DFT results

At the rev-vdW-DF2//r2SCAN+rVV10 level, Mo(CO)6 adsorbed on a full inhibitor layer of 1-octanethiol (bound by OctSH → C8H17S* + ½ H2; 5.6 per nm²) on clean TiN(100) surface (A = 1.78 nm² per cell) (remark: not checked against measurements) shows a non-dissociative adsorption energy (negative if bound) of -0.25 eV.
At the r2SCAN+rVV10 level, ZrCl4 adsorbed on a full inhibitor layer of aniline (bound by aniline → C6H6N* + ½ H2; 2.7 per nm²) on clean tungsten (110) surface (A = 1.48 nm² per cell) (remark: not checked against measurements) shows a non-dissociative adsorption energy (negative if bound) of -0.80 eV.
At the rev-vdW-DF2//r2SCAN+rVV10 level, bis(hexafluoroacetylacetonato)copper adsorbed on a full inhibitor layer of (dimethylamino)trimethylsilane (bound by SiMe3(NMe2) + H* → SiC3H9* + C2H7N; 2.8 per nm²) on amorphous SiO2 with 4.1 OH/nm² (A = 1.45 nm² per cell) (remark: not checked against measurements; crowded by its periodic images; one patch of a glass that a learned potential made; the slab has a lower form) shows a non-dissociative adsorption energy (negative if bound) of -0.69 eV.
At the optB88-vdW//r2SCAN+rVV10 level, bis(ethylcyclopentadienyl)ruthenium adsorbed on a full inhibitor layer of isopropanol (bound by iPrOH → C3H7O* + ½ H2; 3.4 per nm²) on clean copper (111) surface (A = 1.48 nm² per cell) (remark: not checked against measurements) shows a non-dissociative adsorption energy (negative if bound) of -0.79 eV.
According to HSE06-D3(BJ)//r2SCAN+rVV10, HfCl4 adsorbed on a full inhibitor layer of butyltrihydroxysilane (bound by Si(nBu)(OH)3 + OH* → SiC4H11O3* + H2O; 4.2 per nm²) on amorphous HfO2 with 6.7 OH per nm² (1.19 nm² cell) (remark: not checked against measurements; includes a rearrangement of the surface; one patch of a glass that a learned potential made; the reference layer relaxed to a lower form) has a non-dissociative adsorption energy (negative if bound) of -0.64 eV.
At the optB88-vdW//r2SCAN+rVV10 level, bis(ethylcyclopentadienyl)ruthenium adsorbed on a full inhibitor layer of (dimethylamino)dimethyl(octyl)silane (bound by SiMe2(nOct)(NMe2) → SiC12H28N* + ½ H2; 1.9 per nm²) on bare Ru(0001) (1.57 nm² cell) (remark: not checked against measurements; the inhibitors move aside, over an unknown barrier) shows a non-dissociative adsorption energy (negative if bound) of -1.36 eV.
At the optB88-vdW//r2SCAN+rVV10 level, bis(ethylcyclopentadienyl)ruthenium adsorbed on a full inhibitor layer of butanethiol (bound by BuSH → C4H9S* + H*; 2.5 per nm²) on clean TiC(100) surface (A = 1.21 nm² per cell) (remark: not checked against measurements) shows a non-dissociative adsorption energy (negative if bound) of -1.29 eV.
At the HSE06-D3(BJ)//r2SCAN+rVV10 level, H2 adsorbed on amorphous TiO2 surface of 4.1 OH/nm² carrying the O-MoOCl3* product of the MoOCl4 step O-H* + MoOCl4 → O-MoOCl3* + HCl (A = 1.46 nm² per cell) (remark: not checked against measurements; one patch of a glass that a learned potential made) shows a non-dissociative adsorption energy (negative if bound) of -0.08 eV.
At the r2SCAN+rVV10 level, MoF6 adsorbed on a full inhibitor layer of 3-hexyne (bound by hexyne → C6H9* + ½ H2; 3.3 per nm²), less one molecule per cell, on bare Mo(110) (1.54 nm² cell) (remark: not checked against measurements) shows a non-dissociative adsorption energy (negative if bound) of -3.70 eV.
According to optB88-vdW//r2SCAN+rVV10, H2 adsorbed on wurtzite CoO(0001) with 5.7 bridging OH per nm² (a model of cobalt's native oxide), carrying the product of Ru(tmm)(CO)3 → C7H5O3Ru* + H* (by C-H scission, and then H2O leaves to the gas, taking the surface's OH with it) (1.40 nm² cell) (remark: not checked against measurements; the precursor's own reaction is doubtful; this method nearly closes the oxide's gap) has a non-dissociative adsorption energy (negative if bound) of -0.06 eV.
According to optB88-vdW//r2SCAN+rVV10, H2 adsorbed on amorphous Al2O3 with 7.2 OH per nm², carrying the product of O-H* + MoCp2H2 → O-MoH2(C5H5)* + CpH (1.11 nm² cell) (remark: not checked against measurements; one patch of a glass that a learned potential made; the slab has a lower form) has a non-dissociative adsorption energy (negative if bound) of -0.13 eV.
At the ωB97M-V//r2SCAN+rVV10 level, bis(cyclopentadienyl)ruthenium adsorbed on amorphous Si3N4 slab terminated by F (4.3 per nm²) and NH (4.3 per nm²) (A = 1.16 nm² per cell) (remark: not checked against measurements; one patch of a glass that a learned potential made; the slab has a lower form) shows a non-dissociative adsorption energy (negative if bound) of -0.75 eV.
According to r2SCAN+rVV10, MoCl5 adsorbed on a full inhibitor layer of butanethiol (bound by BuSH → C4H9S* + ½ H2; 7.0 per nm²) on clean rhodium (111) surface (A = 0.99 nm² per cell) (remark: not checked against measurements; r2SCAN+rVV10's magnetism here may be an artefact; the adsorbed precursor is ionized, so this holds only at about one per cell) has a non-dissociative adsorption energy (negative if bound) of -1.13 eV.
According to r2SCAN+rVV10, H2 adsorbed on amorphous WO3 with 4.1 OH per nm² (a model of tungsten's native oxide), carrying the product of O-H* + Mo(NMe2)4 → O-Mo(NMe2)3* + HNMe2 (A = 1.46 nm² per cell) (remark: not checked against measurements; one patch of a glass that a learned potential made; the precursor's own reaction is doubtful) has a non-dissociative adsorption energy (negative if bound) of -0.09 eV.
According to optB88-vdW//r2SCAN+rVV10, HfCl4 adsorbed on bare cubic TaN(100), distorted (1.54 nm² cell) (remark: not checked against measurements; its electronic state is in doubt; the ideal slab's distortion is peculiar to this cell) has a non-dissociative adsorption energy (negative if bound) of -3.67 eV.
At the r2SCAN+rVV10 level, H2 adsorbed on a full inhibitor layer of butanethiol (bound by BuSH + OH* → C4H9S* + H2O; 3.8 per nm²) on native-oxide model for ruthenium consisting of a disordered RuO2 layer on Ru(0001) with 3.8 OH per square nanometre (A = 1.57 nm² per cell) (remark: this method missed its lab check on layers' densities and losses; a structure isn't fully relaxed; one patch of a glass that a learned potential made) shows a non-dissociative adsorption energy (negative if bound) of -0.42 eV.